First-principles data

r2SCAN meta-GGA predicts that Ca3Pt8Ge in R3m has an ε″ (interband, 0.5 eV) of 75, an ε″ (interband, 0.75 eV) of 44, an ε″ (interband, 1 eV) of 30, an ε″ (interband, 1.25 eV) of 23, an ε″ (interband, 1.5 eV) of 21 and an ε″ (interband, 2 eV) of 24.
r2SCAN meta-GGA gives La8PdAu2 in C2/m an ε″ (interband, 3 eV) of 8.5 and an ε″ (interband, 5 eV) of 5.2.
r2SCAN meta-GGA gives Mg$_{2}$ScHf$_{3}$N$_{6}$ in C2/m, No. 12 an ε″ (interband, 3 eV) of 0.90 and an ε″ (interband, 5 eV) of 4.2.
r²SCAN+U gives Cu$_{3}$SnO$_{4}$ in I$\bar{4}$2m, No. 121 an ε″ (interband, 0.5 eV) of 14, an ε″ (interband, 0.75 eV) of 15, an ε″ (interband, 1 eV) of 9.6, an ε″ (interband, 1.25 eV) of 4.1, an ε″ (interband, 1.5 eV) of 3.5 and an ε″ (interband, 2 eV) of 2.3.
r2SCAN meta-GGA gives ZrPdCu in I4mm an ε″ (interband, 0.5 eV) of 0.65, an ε″ (interband, 0.75 eV) of 9.5, an ε″ (interband, 1 eV) of 25, an ε″ (interband, 1.25 eV) of 14, an ε″ (interband, 1.5 eV) of 12 and an ε″ (interband, 2 eV) of 20.
r2SCAN meta-GGA gives Sr$_{2}$PtCu$_{3}$Ga$_{4}$ in P$\bar{4}$m2, No. 115 an ε″ (interband, 0.5 eV) of 81, an ε″ (interband, 0.75 eV) of 57, an ε″ (interband, 1 eV) of 37, an ε″ (interband, 1.25 eV) of 27, an ε″ (interband, 1.5 eV) of 21 and an ε″ (interband, 2 eV) of 12.
r2SCAN meta-GGA predicts that Nb2IrB2 in Immm has an ε″ (interband, 3 eV) of 17 and an ε″ (interband, 5 eV) of 13.
r2SCAN meta-GGA gives BaAuGa2Ge in I4mm an ε″ (interband, 0.5 eV) of 47, an ε″ (interband, 0.75 eV) of 39, an ε″ (interband, 1 eV) of 22, an ε″ (interband, 1.25 eV) of 18, an ε″ (interband, 1.5 eV) of 13 and an ε″ (interband, 2 eV) of 25.
r2SCAN meta-GGA predicts that Ca$_{2}$Rh$_{5}$B$_{2}$Sb in P4/mbm, No. 127 has an ε″ (interband, 3 eV) of 12 and an ε″ (interband, 5 eV) of 9.9.
r2SCAN meta-GGA gives Y$_{3}$Mg$_{3}$Cu$_{2}$Ga in P$\bar{6}$2m, No. 189 an ε″ (interband, 0.5 eV) of 73, an ε″ (interband, 0.75 eV) of 41, an ε″ (interband, 1 eV) of 31, an ε″ (interband, 1.25 eV) of 29, an ε″ (interband, 1.5 eV) of 23 and an ε″ (interband, 2 eV) of 20.
r²SCAN+rVV10 predicts that nickel diselenide (NiSe$_{2}$) in P$\bar{3}$m1, No. 164 has an ε″ (interband, 3 eV) of 7.7 and an ε″ (interband, 5 eV) of 4.7.
r2SCAN meta-GGA predicts that YNb2B6 in P6/mmm has an ε″ (interband, 3 eV) of 14 and an ε″ (interband, 5 eV) of 9.1.
r2SCAN meta-GGA predicts that WMo$_{5}$ in Cmmm, No. 65 has an ε″ (interband, 3 eV) of 24 and an ε″ (interband, 5 eV) of 24.
r2SCAN meta-GGA gives LaCoGe$_{3}$ in I4mm, No. 107 an ε″ (interband, 3 eV) of 17 and an ε″ (interband, 5 eV) of 12.
r2SCAN meta-GGA gives MgRhPdAl in F$\bar{4}$3m, No. 216 an ε″ (interband, 3 eV) of 9.2 and an ε″ (interband, 5 eV) of 6.9.
r²SCAN+rVV10 gives TlAg$_{2}$TeBr$_{8}$ in P2/m, No. 10 an ε″ (interband, 3 eV) of 7.4 and an ε″ (interband, 5 eV) of 2.4.
r2SCAN meta-GGA gives Ni$_{3}$Ge$_{4}$ in C2/m, No. 12 an ε″ (interband, 0.5 eV) of 62, an ε″ (interband, 0.75 eV) of 51, an ε″ (interband, 1 eV) of 34, an ε″ (interband, 1.25 eV) of 28, an ε″ (interband, 1.5 eV) of 26 and an ε″ (interband, 2 eV) of 23.
r2SCAN meta-GGA predicts that Remeika phase La$_{3}$Co$_{4}$Sn$_{13}$ has an ε″ (interband, 0.5 eV) of 78, an ε″ (interband, 0.75 eV) of 42, an ε″ (interband, 1 eV) of 39, an ε″ (interband, 1.25 eV) of 41, an ε″ (interband, 1.5 eV) of 40 and an ε″ (interband, 2 eV) of 33.
r2SCAN meta-GGA gives Ti2AlGe3 in Amm2 an ε″ (interband, 3 eV) of 19 and an ε″ (interband, 5 eV) of 16.
r2SCAN meta-GGA predicts that ordered Sc$_{3}$AsTe$_{1.5}$Se$_{0.5}$ in C2/m, No. 12 has an ε″ (interband, 0.5 eV) of 26, an ε″ (interband, 0.75 eV) of 5.8, an ε″ (interband, 1 eV) of 4.3, an ε″ (interband, 1.25 eV) of 10, an ε″ (interband, 1.5 eV) of 11 and an ε″ (interband, 2 eV) of 6.6.
r2SCAN meta-GGA gives Y$_{2}$ScIn$_{3}$ in P4/mmm, No. 123 an ε″ (interband, 0.5 eV) of 31, an ε″ (interband, 0.75 eV) of 38, an ε″ (interband, 1 eV) of 35, an ε″ (interband, 1.25 eV) of 39, an ε″ (interband, 1.5 eV) of 33 and an ε″ (interband, 2 eV) of 22.
r2SCAN meta-GGA predicts that MoPdPt in Pnma, No. 62 has an ε″ (interband, 0.5 eV) of 47, an ε″ (interband, 0.75 eV) of 51, an ε″ (interband, 1 eV) of 57, an ε″ (interband, 1.25 eV) of 42, an ε″ (interband, 1.5 eV) of 34 and an ε″ (interband, 2 eV) of 35.
r2SCAN meta-GGA gives BaSr$_{2}$Ga$_{2}$Si$_{2}$ in Immm, No. 71 an ε″ (interband, 0.5 eV) of 7.5, an ε″ (interband, 0.75 eV) of 5.8, an ε″ (interband, 1 eV) of 7.4, an ε″ (interband, 1.25 eV) of 8.7, an ε″ (interband, 1.5 eV) of 10 and an ε″ (interband, 2 eV) of 13.
r2SCAN meta-GGA gives Rh$_{3}$Si$_{4}$ in Pnma, No. 62 an ε″ (interband, 0.5 eV) of 8.5, an ε″ (interband, 0.75 eV) of 7.2, an ε″ (interband, 1 eV) of 7.4, an ε″ (interband, 1.25 eV) of 8.9, an ε″ (interband, 1.5 eV) of 10 and an ε″ (interband, 2 eV) of 18.
r2SCAN meta-GGA gives Ti$_{4}$HgGaN$_{2}$ in P$\bar{6}$m2, No. 187 an ε″ (interband, 3 eV) of 13 and an ε″ (interband, 5 eV) of 12.
r2SCAN meta-GGA gives YNiCuAl in R3m, No. 160 an ε″ (interband, 3 eV) of 7.5 and an ε″ (interband, 5 eV) of 8.7.
r2SCAN meta-GGA predicts that Tb2Ir3Ge5 in Ibam has an ε″ (interband, 0.5 eV) of 62, an ε″ (interband, 0.75 eV) of 31, an ε″ (interband, 1 eV) of 20, an ε″ (interband, 1.25 eV) of 19, an ε″ (interband, 1.5 eV) of 19 and an ε″ (interband, 2 eV) of 13.
r2SCAN meta-GGA gives Ta$_{5}$NiRu$_{6}$ in Immm, No. 71 an ε″ (interband, 0.5 eV) of 48, an ε″ (interband, 0.75 eV) of 41, an ε″ (interband, 1 eV) of 30, an ε″ (interband, 1.25 eV) of 28, an ε″ (interband, 1.5 eV) of 27 and an ε″ (interband, 2 eV) of 30.
r2SCAN meta-GGA predicts that Ba$_{2}$Pt$_{6}$GeAs in R$\bar{3}$m, No. 166 has an ε″ (interband, 0.5 eV) of 54, an ε″ (interband, 0.75 eV) of 39, an ε″ (interband, 1 eV) of 21, an ε″ (interband, 1.25 eV) of 15, an ε″ (interband, 1.5 eV) of 14 and an ε″ (interband, 2 eV) of 17.
r2SCAN meta-GGA predicts that ordered LaIn$_{0.5}$Al$_{0.5}$ in Imm2, No. 44 has an ε″ (interband, 3 eV) of 11 and an ε″ (interband, 5 eV) of 7.9.
r2SCAN meta-GGA predicts that Ta$_{2}$Ni$_{2}$Ga in Cmmm, No. 65 has an ε″ (interband, 3 eV) of 17 and an ε″ (interband, 5 eV) of 13.
r2SCAN meta-GGA predicts that Ru$_{2}$ZnGe in Fm$\bar{3}$m, No. 225 has an ε″ (interband, 0.5 eV) of 47, an ε″ (interband, 0.75 eV) of 21, an ε″ (interband, 1 eV) of 8.5, an ε″ (interband, 1.25 eV) of 3.7, an ε″ (interband, 1.5 eV) of 2.8 and an ε″ (interband, 2 eV) of 5.3.